Calculated properties

r²SCAN+rVV10 gives a gain peak (mostly the scissor of NH2 bonded to Si) in the infrared difference spectrum (after less before, reacting groups only, field normal to the surface, 20 cm-1 line width) of the step NH3(g) → NH2* + H* (at the two atoms of one dimer (bare Si and bare Si)) on bare Si(001) slab with the (2×1) reconstruction (2.4 nm² cell) (remark: not checked against measurements; this method's intensities are noisy on Si and Ge, and weak ones by twofold or more; the product may have lower forms) an IR intensity gained per cell (single-line equivalent at equal height) of 57 km/mol.